[HSE] Ge (germanium), N_{Ge}-Sn_{Ge} associate, at the measured lattice, charge -1, Cs symmetry (remark: the structure may be metastable in r2SCAN): mean bond length d_N–Ge from the defect N to its 2 nearest Ge atoms (64-atom host supercell, 1×1×1 k-mesh) = 1.902 Å